Computed values

Within HSE06, Si self-diffusion along the Σ9 (221)[1-10] symmetric tilt grain boundary in diamond-cubic Si (charge 0) (remark: not checked against measurements; not relaxed in its magnetic state; a lower path may exist) is found to have a migration barrier of the Si vacancy (along [1-10]) of 0.69 eV and a migration barrier of the Si vacancy (along [11-4]) of 1.08 eV.